MoN$_{2}$Ti$_{3}$(0 1 0) slab (Imm2), 8.3 Å film; GGA-PBEsol; specific surface energy 2.11 J/m2
Cs2Pt3S2Se2 (Fmm2), (110) surface, 11.2 Å film; GGA-PBEsol; specific surface energy 0.82 J/m2
BaMn$_{2}$Sb$_{2}$(1 0 1) slab (I4/mmm), 4.2 Å film; r²SCAN (remark: not the ground state; doubtful: it includes the strain energy of another functional's geometry); specific surface energy 0.64 J/m2
SiTa$_{2}$(1 0 1) slab (I4/mcm), 5.9 Å film; SevenNet-0 (machine-learned potential); specific surface energy 2.38 J/m2
L12 AuCu$_{3}$(1 1 1) slab (Pm$\bar{3}$m), 8.8 Å film; r²SCAN (remark: doubtful: it includes the strain energy of another functional's geometry); specific surface energy 1.27 J/m2
Fe$_{2}$Ni$_{3}$(1 0 0) slab (C2/m), 3.6 Å film; EAM (force field); specific surface energy 1.71 J/m2
L12 LaPd$_{3}$(1 1 1) slab (Pm$\bar{3}$m), 9.6 Å film; rev-vdW-DF2 (remark: doubtful: it includes the strain energy of another functional's geometry); specific surface energy 1.37 J/m2
Al$_{3}$N$_{2}$P(1 1 0) slab (Cmc2$_{1}$), 10.1 Å film; GGA-PBE; specific surface energy 1.21 J/m2
Hf2ZrC3 (P-3m1), (10-10) surface, 8.5 Å film; GGA-PBEsol; specific surface energy 4.20 J/m2
B11 AgTi(1 1 0) slab (P4/nmm), 8.1 Å film; MACE-MPA-0 (machine-learned potential); specific surface energy 1.33 J/m2
O$_{4}$SiTi(0 1 0) slab (Cmmm), 12.6 Å film; vdW-DF-cx; specific surface energy 1.39 J/m2
cubic AlN(1 1 0) slab (F$\bar{4}$3m), 18.6 Å film; PET-OMAD-S (machine-learned potential); specific surface energy 2.34 J/m2
O$_{2}$SnSr(0 1 0) slab (P2$_{1}$/m), 6.6 Å film; GGA-PBEsol; specific surface energy 0.55 J/m2
ordered TiPtGe$_{0.5}$Si$_{0.5}$(11$\bar{2}$0) slab (R3m), 8.3 Å film; r²SCAN; specific surface energy 2.19 J/m2
Be$_{2}$CaGe$_{2}$(1 0 0) slab (P4/nmm), 6.0 Å film; GGA-PBE; specific surface energy 0.93 J/m2
Ge$_{2}$Ni$_{2}$Sr(1 0 1) slab (I4/mmm), 11.5 Å film; DFT-LDA (remark: doubtful: it includes the strain energy of another functional's geometry); specific surface energy 1.27 J/m2
Cd2ZnTe3 (P3m1), (11-20) surface, 4.6 Å film; SevenNet-l3i5+D3(BJ) (machine-learned potential); specific surface energy 0.31 J/m2
NiCu6 (C2/m), (100) surface, 8.4 Å film; GGA-PBE; specific surface energy 1.52 J/m2
MnRh(1 1 0) slab (Pm$\bar{3}$m), 12.7 Å film; r2SCAN+rVV10 (remark: doubtful: it includes the strain energy of another functional's geometry); specific surface energy 2.37 J/m2
CaCuP(11$\bar{2}$0) slab (P6$_{3}$/mmc), 8.0 Å film; DFT-LDA (remark: doubtful: it includes the strain energy of another functional's geometry); specific surface energy 1.30 J/m2
Pb$_{2}$SeSnTe$_{2}$(1 0 0) slab (Imm2), 4.4 Å film; PET-OMat-S (machine-learned potential); specific surface energy 0.15 J/m2
body-centered tetragonal In(1 0 1) slab, 12.9 Å film; GGA-PBEsol; specific surface energy 0.45 J/m2; vs experiment: In (I4/mmm): mean surface energy = 0.674 J/m² (high temperature, near melting point)
GaLi$_{2}$Pd(1 1 0) slab (F$\bar{4}$3m), 12.8 Å film; WC (remark: doubtful: it includes the strain energy of another functional's geometry); specific surface energy 1.04 J/m2
white tin (Sn), (1 1 0) face, 8.4 Å film; GGA-PBE; specific surface energy 0.51 J/m2; vs experiment: Sn (I41/amd): mean surface energy = 0.685 J/m² (solid-vapour, at the melting point)